Crystal & Space group & Case & Method & Remark & Workfunction [eV] \\
\hline
(110)-oriented cubic AgCd surface & Pm-3m & 9.4 Å film & r2SCAN & doubtful: the cells may differ in a second way, such as a distortion that only some of them made, so their differences needn't come from the stated change & 4.3 \\